Simulation summary

At the DFT-r2SCAN level, monoclinic LiAgMn₂F₆ (P2₁/m, no. 11) shows a highest spin moment of any atom of 4.610 μB.
According to DFT-r2SCAN, trigonal Sr₃HfMn₂O₉ (P-3m1, no. 164) has a highest spin moment of any atom of 2.810 μB.